Computed values

The recoil ejection of Mo from the surface of bare β-Mo2N(001) (7.835 eV Mo recoil perpendicular to and away from the surface, site 0.43 Å below the outermost atom, 2 Mo–N surface bonds, cell area 1.44 nm², 0 K, one run) was studied in r2SCAN molecular dynamics, where its surface-normal KE of Mo (t = 162.01 fs) equals 0.68 eV and its surface-normal KE of Mo (t = 206.92 fs) equals 0.52 eV.